According to r2SCAN, trigonal InAl₅SbAs₅ [P3m1] (pressurized to 2 GPa) has an energy at which optical absorption first reaches 10 per micrometre of 2.951 eV, a reflectance R at λ = 589 nm of 30.17 %, an optical constant n at 589 nm of 3.436, an extinction coefficient at 589 nm of 0.063, an optical constant n at 193 nm of 1.350 and an extinction coefficient at 193 nm of 2.701. At the HSE06 level, cubic BeHg₃S₄ [P4̄3m] (pressurized to 1 GPa) shows an energy at which optical absorption first reaches 10 per micrometre of 2.981 eV, a reflectance R at λ = 589 nm of 19.99 %, an optical constant n at 589 nm of 2.599, an optical constant n at 193 nm of 2.571 and an extinction coefficient at 193 nm of 1.055. According to GW (G0W0@HSE06), hexagonal MgCdZnSe₃ [P6₃mc] (pressurized to 6 GPa) has an energy at which optical absorption first reaches 10 per micrometre of 4.281 eV, a reflectance R at λ = 589 nm of 16.13 %, an optical constant n at 589 nm of 2.343, an extinction coefficient at 589 nm of 0.000, an optical constant n at 193 nm of 2.917 and an extinction coefficient at 193 nm of 1.448. Experiment gives unstrained CuInS2 (chalcopyrite, I-42d) a refractive index of 2.6. At the rMS-RPBEl level, CuAu-ordered CuInS₂ (biaxial ε∥ = +0.8%, (001) plane) shows an energy at which optical absorption first reaches 10 per micrometre of 1.665 eV, a reflectance R at λ = 589 nm of 24.28 %, an optical constant n at 589 nm of 2.710, an extinction coefficient at 589 nm of 0.743, an optical constant n at 193 nm of 1.855 and an extinction coefficient at 193 nm of 1.653. At the HSE06 level, monoclinic ordered GeTe₀.₅S₁.₅ [C2] (uniaxial strain ∥ [010]: +1%) shows an energy at which optical absorption first reaches 10 per micrometre of 3.214 eV, a reflectance R at λ = 589 nm of 19.56 %, an optical constant n at 589 nm of 2.586, an extinction coefficient at 589 nm of 0.000, an optical constant n at 193 nm of 2.030 and an extinction coefficient at 193 nm of 1.749. According to revPBE0, orthorhombic SrAu₂GeS₄ [I222] has an energy at which optical absorption first reaches 10 per micrometre of 3.712 eV, a reflectance R at λ = 589 nm of 20.93 %, an optical constant n at 589 nm of 2.687, an extinction coefficient at 589 nm of 0.000, an optical constant n at 193 nm of 2.630 and an extinction coefficient at 193 nm of 1.726. At the LAK level, orthorhombic perovskite YScO₃ shows an energy at which optical absorption first reaches 10 per micrometre of 5.630 eV, a reflectance R at λ = 589 nm of 12.34 %, an optical constant n at 589 nm of 2.083, an extinction coefficient at 589 nm of 0.000, an optical constant n at 193 nm of 2.874 and an extinction coefficient at 193 nm of 0.811. At the mBEEF level, tetragonal Sc₄In₃N₇ [I4/mmm] (pressurized to 12 GPa) shows an energy at which optical absorption first reaches 10 per micrometre of 3.183 eV, a reflectance R at λ = 589 nm of 26.65 %, an optical constant n at 589 nm of 3.121, an extinction coefficient at 589 nm of 0.188, an optical constant n at 193 nm of 2.368 and an extinction coefficient at 193 nm of 1.689. According to DSH, alpha-AgAlO₂ has an energy at which optical absorption first reaches 10 per micrometre of 5.009 eV, a reflectance R at λ = 589 nm of 13.21 %, an optical constant n at 589 nm of 2.142, an extinction coefficient at 589 nm of 0.000, an optical constant n at 193 nm of 2.386 and an extinction coefficient at 193 nm of 2.092. At the DD-r²SCANH level, orthorhombic Cu₂ZnSiS₄ (uniaxial strain ∥ [001]: -0.75%) shows an energy at which optical absorption first reaches 10 per micrometre of 4.077 eV, a reflectance R at λ = 589 nm of 19.48 %, an optical constant n at 589 nm of 2.580, an extinction coefficient at 589 nm of 0.000, an optical constant n at 193 nm of 2.752 and an extinction coefficient at 193 nm of 1.182. According to r2SCAN, CaSnO3 [R-3] has an energy at which optical absorption first reaches 10 per micrometre of 4.718 eV, a reflectance R at λ = 589 nm of 9.974 %, an optical constant n at 589 nm of 1.923, an extinction coefficient at 589 nm of 0.000, an optical constant n at 193 nm of 2.079 and an extinction coefficient at 193 nm of 0.436. According to HSE06, ThTeF2 [Pmmn] has an energy at which optical absorption first reaches 10 per micrometre of 2.415 eV, a reflectance R at λ = 589 nm of 25.21 %, an optical constant n at 589 nm of 3.017, an extinction coefficient at 589 nm of 0.011, an optical constant n at 193 nm of 2.258 and an extinction coefficient at 193 nm of 1.891. At the mBEEF level, monoclinic InTaO₄ (biaxial ε∥ = +2%, (010) plane) shows an energy at which optical absorption first reaches 10 per micrometre of 4.493 eV, a reflectance R at λ = 589 nm of 14.13 %, an optical constant n at 589 nm of 2.205, an extinction coefficient at 589 nm of 0.000, an optical constant n at 193 nm of 2.074 and an extinction coefficient at 193 nm of 1.450. According to r2SCAN, trigonal HfZrSi₂C₄ [P3m1] (+4.5% equibiaxial strain in (0001), other strain components zero) has an energy at which optical absorption first reaches 10 per micrometre of 1.456 eV, a reflectance R at λ = 589 nm of 27.59 %, an optical constant n at 589 nm of 2.967, an extinction coefficient at 589 nm of 0.807, an optical constant n at 193 nm of 2.146 and an extinction coefficient at 193 nm of 2.326. At the PBE0-1/3 level, tetragonal MgCd₂HgS₄ [I4̄2m] shows an energy at which optical absorption first reaches 10 per micrometre of 3.940 eV, a reflectance R at λ = 589 nm of 14.20 %, an optical constant n at 589 nm of 2.209, an extinction coefficient at 589 nm of 0.000, an optical constant n at 193 nm of 2.364 and an extinction coefficient at 193 nm of 0.676. According to PBEsol, trigonal Cd₂PbSe₂Te [P3m1] (with the lattice vectors of Cd₂HgSe₂Te) has an energy at which optical absorption first reaches 10 per micrometre of 1.716 eV, a reflectance R at λ = 589 nm of 30.70 %, an optical constant n at 589 nm of 3.278, an extinction coefficient at 589 nm of 0.787, an optical constant n at 193 nm of 1.498 and an extinction coefficient at 193 nm of 1.938.